[r2SCAN] substitutional Mg on the Ga site at the As-terminated Al(001)/GaAs(001) interface, 1.56×10¹⁴ per cm² (remark: an idealized interface; this method failed its lab check on Si and Ge): E_rel (Ga site, GaAs interior, main interface site = 0) = 0.51 eV, substitutional impurity energy on the gallium site in the sixth atomic plane of GaAs, referenced to the principal interface site = 0.40 eV, energy with respect to the main interfacial site when substituting for gallium in the fourth atomic layer of GaAs = 0.28 eV, site energy when replacing gallium in the second atomic layer of GaAs, with the main interface site taken as zero = 0.00 eV
[r2SCAN] B substituting for Si at the WSi2(110)/Si(001) interface, 1.12×10¹⁴ per cm² (remark: an idealized interface; this method failed its lab check): E_rel (Si site, WSi2 interior, main interface site = 0) = 1.70 eV
[r2SCAN] Al substituting for Ga or In at the In0.5Ga0.5As/InP(001) interface, 1.43×10¹⁴ per cm²: E_rel (In site, InP interior, main interface site = 0) = 0.03 eV, energy at the In site in the seventh atomic layer of InP relative to the main interface site = 0.02 eV, energy relative to the main interface site (In site, third atomic layer of InP) = 0.00 eV, E(In site, 1st atomic layer of InP) − E(main interface site) = 0.07 eV, E_rel (In site, In0.5Ga0.5As interior, main interface site = 0) = 0.18 eV, E_rel (Ga site, In0.5Ga0.5As interior, main interface site = 0) = 0.16 eV
[HSE06] C in place of Ge at the interface of TiGe2(010) on Ge(001), 1.24×10¹⁴ per cm² (remark: another sort of site lies lower; the contact is strongly strained; an idealized interface; the same calculation in r2SCAN failed its lab check): site energy w.r.t. the main interface site (substitutional, bulk-like Ge) = 1.92 eV, energy at the substitutional site in the third Ge atomic layer relative to the main interface site = 1.23 eV, E(Ge site, 1st atomic layer of TiGe2) − E(main interface site) = 0.00 eV, E_rel (Ge site, TiGe2 interior, main interface site = 0) = 2.98 eV
[HSE06] substitutional Ga at the SiO2/Si(001) interface, Si site, rough interface model, 1.69×10¹⁴ per cm² (remark: energies inside the insulator are largely the cost of charging the slab; an idealized interface; this method failed its lab check): site energy w.r.t. the main interface site (substitutional, bulk-like Si) = 0.23 eV, energy at the substitutional site in the third Si atomic layer relative to the main interface site = 0.00 eV, energy difference ΔE (substitutional site in the 2nd Si atomic plane minus main interfacial site) = 0.10 eV
[HSE06] substitutional Ga on Ge or Si sites at the Si0.5Ge0.5/Si(111) interface, 1.95×10¹⁴ per cm² (remark: the alloy is an ordered stand-in): site energy w.r.t. the main interface site (substitutional, bulk-like Si) = 0.31 eV, site energy when replacing silicon in the second atomic layer of Si0.5Ge0.5, with the main interface site taken as zero = 0.00 eV, E_rel (Si site, Si0.5Ge0.5 interior, main interface site = 0) = -0.03 eV
[r2SCAN] NiSi(100) film on Si(111) substrate, Ti on the Ni site at the interface, 1.3×10¹⁴ per cm² (remark: another sort of site lies lower; the contact is strongly strained; an idealized interface; this method failed its lab check): E_rel of an interstitial in bulk Si vs. the main interface site = 1.89 eV, interfacial interstitial energy relative to the main interface site = -0.20 eV, ΔE(X_Si, interface) vs. main interface site = -0.21 eV, E(Ni site, 1st atomic layer of NiSi) − E(main interface site) = 0.03 eV, energy with respect to the main interfacial site when substituting for nickel in the fourth atomic layer of NiSi = 0.00 eV, E_rel (Ni site, NiSi interior, main interface site = 0) = 0.61 eV
[r2SCAN] Ni_i at the SiO2/Si(001) interface (rough interface model), 1.69×10¹⁴ per cm² (remark: energies inside the insulator are largely the cost of charging the slab; an idealized interface; this method failed its lab check): E_rel of an interstitial in bulk Si vs. the main interface site = 0.15 eV, interfacial interstitial energy relative to the main interface site = 0.00 eV, E_rel (O site, SiO2 interior, main interface site = 0) = 2.35 eV, relative energy of an interstitial in the bulk of SiO2 (main interface site as zero) = 3.10 eV
[r2SCAN] Sn in place of Si at the interface of NiSi(101) on Si(111), 1.95×10¹⁴ per cm² (remark: an idealized interface; this method failed its lab check): E_rel (Si site, NiSi interior, main interface site = 0) = 1.06 eV
[r2SCAN] O interstitial at the interface between the Ge layer and the underlying Si0.25Ge0.75(001), 1.59×10¹⁴ per cm² (remark: the alloy is an ordered stand-in): relative energy of an interstitial in the bulk of Si0.25Ge0.75 (main interface site as zero) = -0.02 eV, interfacial interstitial energy relative to the main interface site = 0.00 eV, E_rel of an interstitial in bulk Ge vs. the main interface site = 1.79 eV
[HSE06] Mg substituting for Ga or In at the In0.5Ga0.5P/GaAs(001) interface, 1.56×10¹⁴ per cm²: E_rel (Ga site, GaAs interior, main interface site = 0) = 0.17 eV, site energy when replacing gallium in the second atomic layer of GaAs, with the main interface site taken as zero = 0.12 eV, E(Ga site, 1st atomic layer of In0.5Ga0.5P) − E(main interface site) = 0.00 eV, E_rel (Ga site, In0.5Ga0.5P interior, main interface site = 0) = 0.16 eV
[r2SCAN] Se in place of Si at the interface of C54-TiSi2(010) on Si(001), 1.35×10¹⁴ per cm² (remark: the contact is strongly strained; an idealized interface; this method failed its lab check): site energy w.r.t. the main interface site (substitutional, bulk-like Si) = 2.20 eV, energy at the substitutional site in the seventh Si atomic layer relative to the main interface site = 2.16 eV, energy at the substitutional site in the third Si atomic layer relative to the main interface site = 0.32 eV, energy difference ΔE (substitutional site in the 2nd Si atomic plane minus main interfacial site) = 0.49 eV, relative energy when substituting for Si in the first Si atomic layer (main interface site = 0) = 0.04 eV, substitutional impurity energy on the Si site in the second atomic layer of C54-TiSi2, relative to the main interface site = 0.00 eV
[HSE06] substitutional Sn on Ge or Si sites at the Si0.75Ge0.25/Si(001) interface, 1.69×10¹⁴ per cm² (remark: the alloy is an ordered stand-in): site energy w.r.t. the main interface site (substitutional, bulk-like Si) = 0.02 eV, energy at the substitutional site in the third Si atomic layer relative to the main interface site = 0.00 eV, energy difference ΔE (substitutional site in the 2nd Si atomic plane minus main interfacial site) = 0.00 eV, E_rel (Si site, Si0.75Ge0.25 interior, main interface site = 0) = 0.00 eV
[r2SCAN] In substituting for Ge or Si at the SiO2/Si0.75Ge0.25(001) interface, 1.66×10¹⁴ per cm² (remark: energies inside the insulator are largely the cost of charging the slab; an idealized interface; this method failed its lab check): E_rel (Ge site, Si0.75Ge0.25 interior, main interface site = 0) = 0.16 eV, E_rel (Si site, Si0.75Ge0.25 interior, main interface site = 0) = 0.12 eV, substitutional impurity energy on the silicon site in the sixth atomic plane of Si0.75Ge0.25, referenced to the principal interface site = 0.07 eV, energy relative to the main interface site (Si site, third atomic layer of Si0.75Ge0.25) = 0.00 eV, energy relative to the main interface site (Ge site, third atomic layer of Si0.75Ge0.25) = 0.00 eV, site energy when replacing germanium in the second atomic layer of Si0.75Ge0.25, with the main interface site taken as zero = 0.16 eV
[HSE06] Te substituting for Si at the Ti5Si3(0001)/Si(111) interface, 1.95×10¹⁴ per cm² (remark: another sort of site lies lower; the contact is strongly strained; a lone dopant may differ; an idealized interface; the same calculation in r2SCAN failed its lab check): site energy w.r.t. the main interface site (substitutional, bulk-like Si) = 2.39 eV, energy at the substitutional site in the third Si atomic layer relative to the main interface site = 1.06 eV, relative energy when substituting for Si in the first Si atomic layer (main interface site = 0) = 0.00 eV, E_rel (Si site, Ti5Si3 interior, main interface site = 0) = 0.82 eV
[HSE06] Si-site N at the interface of TiSi2(311) (C54 structure) with silicon (111), 1.3×10¹⁴ per cm² (remark: another sort of site lies lower; the contact is strongly strained; an idealized interface; the same calculation in r2SCAN failed its lab check): interfacial interstitial energy relative to the main interface site = -0.45 eV, relative energy of an impurity replacing Si in the first atomic layer of C54 TiSi2, with respect to the main interface site = 0.00 eV, E_bulk − E_interface for a substitutional dopant on the Si site of C54-TiSi2, with E_interface taken at the main interface site = 2.27 eV
[r2SCAN] Mo-for-Ti substitution at the TiSi2(111)/Si(001) interface, TiSi2 in the C54 phase, 1.12×10¹⁴ per cm² (remark: an idealized interface; this method failed its lab check): E_rel of an interstitial in bulk Si vs. the main interface site = 3.76 eV, substitutional site energy on the titanium sublattice, third atomic layer of C54-phase TiSi2, with the main interface site as zero = 0.00 eV, E_bulk − E_interface for a substitutional dopant on the Ti site of C54-TiSi2, with E_interface taken at the main interface site = 0.06 eV
[r2SCAN] Si-site B at the interface of TiSi2(311) (C54 structure) with silicon (111), 1.3×10¹⁴ per cm² (remark: another sort of site lies lower; a nearly equal site gives another shift; the contact is strongly strained; a lone dopant may differ; an idealized interface; this method failed its lab check): site energy w.r.t. the main interface site (substitutional, bulk-like Si) = 0.74 eV, energy for Si-site substitution in the sixth atomic plane of Si with respect to the main interfacial site = 0.54 eV, energy at the substitutional site in the third Si atomic layer relative to the main interface site = 0.12 eV, energy difference ΔE (substitutional site in the 2nd Si atomic plane minus main interfacial site) = 0.05 eV, relative energy when substituting for Si in the first Si atomic layer (main interface site = 0) = 0.00 eV, E_bulk − E_interface for a substitutional dopant on the Si site of C54-TiSi2, with E_interface taken at the main interface site = 1.63 eV
[r2SCAN] Sb_Si substitutional defect at the Si(111)-SiO2 interface, graded-interface model, 1.95×10¹⁴ per cm² (remark: a nearly equal site gives another shift; energies inside the oxide are probably several eV too high; an idealized interface; this method failed its lab check): E_rel (O site, SiO2 interior, main interface site = 0) = 0.59 eV
[HSE06] substitutional P on Ge or Si sites at the Ge/Si(001) interface, 1.69×10¹⁴ per cm²: site energy w.r.t. the main interface site (substitutional, bulk-like Si) = -0.03 eV, energy at the substitutional site in the third Si atomic layer relative to the main interface site = 0.00 eV, energy difference ΔE (substitutional site in the 2nd Si atomic plane minus main interfacial site) = 0.05 eV, site energy w.r.t. the main interface site (substitutional, bulk-like Ge) = 0.28 eV
[r2SCAN] F in an interstitial site at the interface between PtSi(110) and the Si(111) substrate, 1.3×10¹⁴ per cm² (remark: another sort of site lies lower; a nearly equal site gives another shift; an idealized interface; this method failed its lab check): E_rel of an interstitial in bulk Si vs. the main interface site = 1.72 eV, interfacial interstitial energy relative to the main interface site = 0.00 eV, ΔE(X_Pt, interface) vs. main interface site = -0.50 eV, relative energy of an interstitial in the bulk of PtSi (main interface site as zero) = 2.68 eV, E_rel (Pt site, PtSi interior, main interface site = 0) = 1.54 eV
[r2SCAN] scandium incorporated on aluminum, gallium or indium sites at the interface between In0.5Al0.5P and the In0.5Ga0.5P(001) substrate, 1.55×10¹⁴ per cm²: E_rel (Ga site, In0.5Ga0.5P interior, main interface site = 0) = 0.01 eV, E(Ga site, 8th atomic layer of In0.5Ga0.5P) − E(main interface site) = 0.02 eV, energy with respect to the main interfacial site when substituting for gallium in the fourth atomic layer of In0.5Ga0.5P = 0.02 eV, site energy when replacing gallium in the second atomic layer of In0.5Ga0.5P, with the main interface site taken as zero = 0.00 eV, E(In site, 1st atomic layer of In0.5Al0.5P) − E(main interface site) = 0.14 eV, E(Al site, 1st atomic layer of In0.5Al0.5P) − E(main interface site) = 0.04 eV
[HSE06] Al substituting for Ge at the TiGe2(010)/Ge(001) interface, 1.24×10¹⁴ per cm² (remark: the contact is strongly strained; an idealized interface; the same calculation in r2SCAN failed its lab check): site energy w.r.t. the main interface site (substitutional, bulk-like Ge) = 0.68 eV, energy at the substitutional site in the third Ge atomic layer relative to the main interface site = 0.30 eV, energy difference ΔE (substitutional site in the 2nd Ge atomic plane minus main interfacial site) = 0.00 eV, relative energy when substituting for Ge in the first Ge atomic layer (main interface site = 0) = -0.01 eV, E_rel (Ge site, TiGe2 interior, main interface site = 0) = 0.07 eV
[HSE06] substitutional Tl on the Ge site at the GaAs/Ge(110) interface, 1.46×10¹⁴ per cm²: site energy w.r.t. the main interface site (substitutional, bulk-like Ge) = 0.13 eV, energy difference ΔE (substitutional site in the 2nd Ge atomic plane minus main interfacial site) = 0.10 eV, relative energy when substituting for Ge in the first Ge atomic layer (main interface site = 0) = 0.00 eV
[HSE06] substitutional B on Ge or Si sites at the Si0.5Ge0.5/Si(111) interface, 1.95×10¹⁴ per cm² (remark: the alloy is an ordered stand-in): site energy w.r.t. the main interface site (substitutional, bulk-like Si) = 0.29 eV, E(Si site, 1st atomic layer of Si0.5Ge0.5) − E(main interface site) = 0.00 eV, site energy when replacing silicon in the second atomic layer of Si0.5Ge0.5, with the main interface site taken as zero = 0.00 eV, E_rel (Si site, Si0.5Ge0.5 interior, main interface site = 0) = -0.07 eV
[r2SCAN] substitutional Ga on the Si site at the CaF2/Si(111) interface, 1.95×10¹⁴ per cm² (remark: a nearly equal site gives another shift; an idealized interface; this method failed its lab check): site energy w.r.t. the main interface site (substitutional, bulk-like Si) = 0.06 eV, energy for Si-site substitution in the sixth atomic plane of Si with respect to the main interfacial site = 0.07 eV, energy at the substitutional site in the third Si atomic layer relative to the main interface site = 0.09 eV, energy difference ΔE (substitutional site in the 2nd Si atomic plane minus main interfacial site) = 0.00 eV, relative energy when substituting for Si in the first Si atomic layer (main interface site = 0) = 0.06 eV
[r2SCAN] Sb substituting for N at the Pt(001)/GaN(0001) interface, 1.42×10¹⁴ per cm² (remark: a nearly equal site gives another shift; a lone dopant may differ; an idealized interface; this method failed its lab check on Si and Ge): E_rel (N site, GaN interior, main interface site = 0) = 4.28 eV, substitutional impurity energy on the nitrogen site in the sixth atomic plane of GaN, referenced to the principal interface site = 4.13 eV, energy with respect to the main interfacial site when substituting for nitrogen in the fourth atomic layer of GaN = 3.82 eV, site energy when replacing nitrogen in the second atomic layer of GaN, with the main interface site taken as zero = 0.22 eV, ΔE(X_N, interface) vs. main interface site = 0.00 eV
[HSE06] Ti5Si3(10-11) film on Si(001) substrate, Sc on the Ti site at the interface, 1.69×10¹⁴ per cm² (remark: the contact is strongly strained; an idealized interface; the same calculation in r2SCAN failed its lab check): E(Ti site, 1st atomic layer of Ti5Si3) − E(main interface site) = 0.00 eV, E_rel (Ti site, Ti5Si3 interior, main interface site = 0) = 0.73 eV
[HSE06] aluminum replacing germanium or silicon at the interface of Si0.5Ge0.5 grown on (001)-oriented germanium, 1.55×10¹⁴ per cm² (remark: the alloy is an ordered stand-in): site energy w.r.t. the main interface site (substitutional, bulk-like Ge) = -0.04 eV, energy at the substitutional site in the third Ge atomic layer relative to the main interface site = 0.00 eV, energy difference ΔE (substitutional site in the 2nd Ge atomic plane minus main interfacial site) = 0.01 eV, E_rel (Si site, Si0.5Ge0.5 interior, main interface site = 0) = 0.22 eV
[r2SCAN] Cl in an interstitial site at the interface between NiSi(212) and the Si(001) substrate, 1.69×10¹⁴ per cm² (remark: another sort of site lies lower; the contact is strongly strained; an idealized interface; this method failed its lab check): E_rel of an interstitial in bulk Si vs. the main interface site = 2.16 eV, interfacial interstitial energy relative to the main interface site = 0.00 eV, ΔE(X_Si, interface) vs. main interface site = 0.05 eV, E_rel (Si site, NiSi interior, main interface site = 0) = 2.11 eV, relative energy of an interstitial in the bulk of NiSi (main interface site as zero) = 4.19 eV
[r2SCAN] Zr_Co at the 7-fold CoSi2(001)/Si(001) interface, 1.69×10¹⁴ per cm² (remark: another sort of site lies lower; the contact is strongly strained; a lone dopant may differ; an idealized interface; this method failed its lab check): E_rel of an interstitial in bulk Si vs. the main interface site = 3.96 eV, ΔE(X_Co, interface) vs. main interface site = 0.00 eV, interfacial interstitial energy relative to the main interface site = -0.32 eV, E(Co site, 1st atomic layer of CoSi2) − E(main interface site) = 1.57 eV, E_rel (Co site, CoSi2 interior, main interface site = 0) = 3.19 eV, relative energy of an interstitial in the bulk of CoSi2 (main interface site as zero) = 1.99 eV
[r2SCAN] Mn substituting for Al or Ga at the Al0.25Ga0.75As/GaAs(001) interface, 1.56×10¹⁴ per cm²: E_rel (Ga site, GaAs interior, main interface site = 0) = -0.02 eV, energy at the Ga site in the seventh atomic layer of GaAs relative to the main interface site = -0.01 eV, energy relative to the main interface site (Ga site, third atomic layer of GaAs) = 0.00 eV, E(Ga site, 1st atomic layer of GaAs) − E(main interface site) = 0.00 eV, site energy when replacing gallium in the second atomic layer of Al0.25Ga0.75As, with the main interface site taken as zero = 0.01 eV, site energy when replacing aluminum in the second atomic layer of Al0.25Ga0.75As, with the main interface site taken as zero = 0.00 eV